Simulation summary

Crystal  Case  Method  Remark  Result
a regular O atom near the interface of amorphous SiO2 on rutile SnO2(101)  0.3 Å into the rutile SnO2 from interface 1, total charge +1, reaction: O-H → H on another O, sought towards the channel's middle  r2SCAN + harmonic transition-state theory  one path at one site in one model; the reactants have a lower arrangement; only H's modes are counted; no tunnelling; not checked against measurements  forward kinetic isotope effect, k_H/k_D, at 125 °C 3.8; forward kinetic isotope effect, k_H/k_D, at 400 °C 2.4
a Si dangling bond (backed by three C) near the interface of SiO2 on the polar faces of 4H-SiC (model 3)  0.6 Å into the 4H-SiC from interface 1, the Si face, (0001), of 4H-SiC against SiO2, total charge 0, reaction: Si• + NH3 → Si-NH2 + H  r2SCAN + harmonic transition-state theory  one path at one site in one model; the bonds that change differ from those named; the released atom ends up bonded, not free; only H's modes are counted; no tunnelling; not checked against measurements  forward kinetic isotope effect, k_H/k_D, at 125 °C 5.6; forward kinetic isotope effect, k_H/k_D, at 400 °C 2.8; H/D KIE for the reverse step at 125 °C 2.5; H/D KIE for the reverse step at 400 °C 1.8
dangling bond on an As atom back-bonded to one As, one Ga and one In, near the interface between Al2O3 and In0.5Ga0.5As(001) terminated by As  1.4 Å into the In0.5Ga0.5As from interface 2, the lower As-terminated (001) face of In0.5Ga0.5As against Al2O3, total charge 0, reaction: among the atoms of As-H + HF, a step that breaks As-H, As-H and Al-F and forms As-F and H-H  r2SCAN + harmonic transition-state theory  one path at one site in one model; a more direct path may be much lower; more than one step, with one saddle converged; only H's modes are counted, with one too many at the saddle; no tunnelling; not checked against measurements  forward kinetic isotope effect, k_H/k_D, at 125 °C 1.0; forward kinetic isotope effect, k_H/k_D, at 400 °C 0.9
Si₂Ge≡Si• centre near the HfO2/SiO2/Si0.75Ge0.25(001) interface, Si0.75Ge0.25 pseudomorphically strained to Si  0.4 Å into the Si0.75Ge0.25 from interface 1, the upper (001) face of Si0.75Ge0.25 against SiO2, total charge 0, reaction: Si-H + H2O → Si-OH + H2  r2SCAN + harmonic transition-state theory  one path at one site in one model; more than one step, with one saddle converged; only H's modes are counted; no tunnelling; not checked against measurements  forward kinetic isotope effect, k_H/k_D, at 125 °C 4.1; forward kinetic isotope effect, k_H/k_D, at 400 °C 2.6
O vacancy near the a-Al2O3/ZnO(11-20) interface  5.3 Å into the amorphous Al2O3 from interface 1, total charge +2, reaction: H in the O vacancy + H on a nearby anion → the vacancy + H2  r2SCAN + harmonic transition-state theory  one path at one site in one model; the reactants have a lower arrangement; only H's modes are counted, with one too many at the saddle; no tunnelling; not checked against measurements  forward kinetic isotope effect, k_H/k_D, at 125 °C 1.5; forward kinetic isotope effect, k_H/k_D, at 400 °C 1.2
near-interface Si-O bond in monoclinic HfO2(001) on a-SiO2  0.6 Å into the amorphous SiO2 from interface 1, total charge 0, reaction: Si-O + HF → Si-F + H-O  r2SCAN + harmonic transition-state theory  one path at one site in one model; the bonds that change differ from those named; an end point may not be fully relaxed; only H's modes are counted, with one too many at the saddle; no tunnelling; not checked against measurements  forward kinetic isotope effect, k_H/k_D, at 125 °C 1.5; forward kinetic isotope effect, k_H/k_D, at 400 °C 1.3
silicon dangling bond back-bonded to three silicon atoms near the interface of HfSiO4 with Si(001)  0.5 Å into the Si from interface 2, the lower (001) face of Si against HfSiO4, total charge 0, reaction: Si-H → H in one of that atom's back bonds  r2SCAN + harmonic transition-state theory  one path at one site in one model; only H's modes are counted; no tunnelling; the same calculation in HSE06 missed its lab check  forward kinetic isotope effect, k_H/k_D, at 125 °C 1.7; forward kinetic isotope effect, k_H/k_D, at 400 °C 1.5; H/D KIE for the reverse step at 125 °C 1.4; H/D KIE for the reverse step at 400 °C 1.4
germanium dangling bond back-bonded to three germanium atoms near the interface of SiO2 with Ge(001)  1.1 Å into the Ge from interface 2, total charge +1, reaction: Ge-H → bare Ge + H in a nearby bond  r2SCAN + harmonic transition-state theory  one path at one site in one model; a carrier stays in the bands, so the reacting atoms have another charge; only H's modes are counted; no tunnelling; not checked against measurements  forward kinetic isotope effect, k_H/k_D, at 125 °C 1.9; forward kinetic isotope effect, k_H/k_D, at 400 °C 1.6
intact Si–O bond close to the SiO2/GaN(1-100) interface  1.3 Å into the amorphous SiO2 from interface 1, total charge 0, reaction: Si-O + HF → Si-F + H-O  r2SCAN + harmonic transition-state theory  one path at one site in one model; only H's modes are counted, with one too many at the saddle; no tunnelling; not checked against measurements  forward kinetic isotope effect, k_H/k_D, at 125 °C 1.5; forward kinetic isotope effect, k_H/k_D, at 400 °C 1.3; H/D KIE for the reverse step at 125 °C 1.8; H/D KIE for the reverse step at 400 °C 1.4
dangling bond on a Ga atom back-bonded to two Sb and one O, near the interface between Al2O3 and GaSb(001) terminated by Ga  0.2 Å into the GaSb from interface 1, the upper cation-terminated (001) face of GaSb against Al2O3, total charge +1, reaction: Ga-H + H on an anion → bare Ga + H2  r2SCAN + harmonic transition-state theory  one path at one site in one model; the reactants have a lower arrangement; only H's modes are counted, with one too many at the saddle; no tunnelling; not checked against measurements  forward kinetic isotope effect, k_H/k_D, at 125 °C 2.0; forward kinetic isotope effect, k_H/k_D, at 400 °C 1.4
a regular As-As bond near the interface of Al2O3 on As-terminated GaAs(001)  1.0 Å into the GaAs from interface 1, the upper As-terminated (001) face of GaAs against Al2O3, total charge 0, reaction: among the atoms of As-As + HF, a step that breaks As-H and forms As-H  r2SCAN + harmonic transition-state theory  one path at one site in one model; a more direct path may be much lower; only H's modes are counted; no tunnelling; not checked against measurements  forward kinetic isotope effect, k_H/k_D, at 125 °C 1.1; forward kinetic isotope effect, k_H/k_D, at 400 °C 1.2; H/D KIE for the reverse step at 125 °C 1.0; H/D KIE for the reverse step at 400 °C 1.2
intact Si-N bond near the Si3N4/Si interface on the (001) face  1.8 Å into the amorphous Si3N4 from interface 1, total charge 0, reaction: among the atoms of Si-N + H2O, a step that breaks Si-N and O-H and forms Si-O and N-H  r2SCAN + harmonic transition-state theory  one path at one site in one model; a more direct path may be much lower; only H's modes are counted, with one too many at the saddle; no tunnelling; not checked against measurements  forward kinetic isotope effect, k_H/k_D, at 125 °C 1.4; forward kinetic isotope effect, k_H/k_D, at 400 °C 1.2; H/D KIE for the reverse step at 125 °C 1.3; H/D KIE for the reverse step at 400 °C 1.2
an O vacancy near the interface of amorphous Al2O3 on amorphous SiO2  0.9 Å into the amorphous SiO2 from interface 1, total charge +1, reaction: Si-H-Si → Si-Si + H on a nearby anion  r2SCAN + harmonic transition-state theory  one path at one site in one model; only H's modes are counted; no tunnelling; not checked against measurements  forward kinetic isotope effect, k_H/k_D, at 125 °C 2.3; forward kinetic isotope effect, k_H/k_D, at 400 °C 1.7; H/D KIE for the reverse step at 125 °C 4.0; H/D KIE for the reverse step at 400 °C 2.4
an O vacancy near the interface of amorphous La2O3 on amorphous SiO2  5.9 Å into the amorphous SiO2 from interface 1, total charge 0, reaction: Si-Si + HF → Si-F + H-Si  r2SCAN + harmonic transition-state theory  one path at one site in one model; an end point may not be fully relaxed; only H's modes are counted; no tunnelling; not checked against measurements  forward kinetic isotope effect, k_H/k_D, at 125 °C 3.9; forward kinetic isotope effect, k_H/k_D, at 400 °C 2.4; H/D KIE for the reverse step at 125 °C 2.6; H/D KIE for the reverse step at 400 °C 1.9
V_O near the a-Hf0.5Zr0.5O2/a-SiO2 interface  1.3 Å into the amorphous Hf0.5Zr0.5O2 from interface 2, total charge +1, reaction: H in the O vacancy → the vacancy + H on a nearby anion  r2SCAN + harmonic transition-state theory  one path at one site in one model; only H's modes are counted, with one too many at the saddle; no tunnelling; not checked against measurements  forward kinetic isotope effect, k_H/k_D, at 125 °C 0.6; forward kinetic isotope effect, k_H/k_D, at 400 °C 0.7; H/D KIE for the reverse step at 125 °C 1.3; H/D KIE for the reverse step at 400 °C 1.1